Compound	Space group	Case	Theory	Remark	Surface energy σ [J m⁻²]
CuAlTe2	I-42d	(112) surface	r2SCAN meta-GGA	may be polar	0.52
AlCdLa₃S₇	No. 173	(213̄1) facet	r2SCAN meta-GGA	-	0.70
Ga₂Sr₃O₆	No. 166	(112̄0) facet	r2SCAN meta-GGA	-	1.05
HfPdCu	I4mm	(103) surface	r2SCAN meta-GGA	-	2.16
LiNbO3-type ZnGeO₃	No. 161	(011̄5) facet	r2SCAN meta-GGA	-	1.24
Be₅Hf	No. 191	(202̄1) facet	r2SCAN meta-GGA	-	2.82
C₄H₄N₂S₂	No. 14	(110) facet	r2SCAN+rVV10	-	0.20
Mg3BN3	P4/mmm	(110) surface	r2SCAN meta-GGA	-	0.82
RuSn₇Ag₁₆Te₈S₁₆	No. 1	(100) facet	r2SCAN+rVV10	-	0.41
TbMn6Ge6	P6/mmm	(0001) surface	RPBE	-	1.40
AgAlTe2	I-42d	(101) surface	r2SCAN+rVV10	-	0.45
LiGe2As3	Cc	(001) surface	r2SCAN+rVV10	may be polar	0.70
Pd15P2	R-3	(11-20) surface	r2SCAN meta-GGA	-	1.51
AlY₃N₂	No. 194	(101̄1) facet	r2SCAN+rVV10	-	1.42
Sn4(C2O4)(PO4)2	P21/c	(001) surface	r2SCAN meta-GGA	-	0.37
VNi	I41/amd	(116) surface	r2SCAN meta-GGA	-	2.55
CaGaAlSe4	P4/nbm	(310) surface	r2SCAN+rVV10	-	0.47
τ1-Al₃Fe₃Si₂	-	(010) facet	r2SCAN meta-GGA	-	1.78
Ni8ZnSi2	C2/m	(112) surface, no spin	r2SCAN meta-GGA	-	1.94
GaLiO₂	No. 33	(100) facet	r2SCAN meta-GGA	-	1.49
HfSeS	No. 156	(011̄3) facet	r2SCAN+D4	-	0.44
PdZr₂	No. 140	(312) facet	r2SCAN+rVV10	-	2.04
AgCu₂La₂	No. 65	(041) facet	r2SCAN meta-GGA	-	0.88
Co₇Ge₈WTe₈	No. 1	(001) facet	r2SCAN meta-GGA	-	0.62
Cd₄HgTe₅	No. 82	(120) facet	r2SCAN+rVV10	-	0.35
AlCo₆Si	No. 123	(113) facet	r2SCAN meta-GGA	-	2.38
YMn15Ni16	Fm-3m	(311) surface	r2SCAN meta-GGA	-	2.05
Al₂CuAgO₄	No. 187	(202̄1) facet	r2SCAN+rVV10	may be polar	1.53
CuAl2-type NiTa₂	-	(312) facet, no spin	r2SCAN meta-GGA	-	2.93
TiBa₃O₅	No. 140	(301) facet	r2SCAN meta-GGA	may be polar	0.78
Cu₃Sr₂Ge₅	No. 72	(021) facet	r2SCAN meta-GGA	-	0.81
B-Nb₂O₅	No. 15	(100) facet	r2SCAN meta-GGA	-	0.94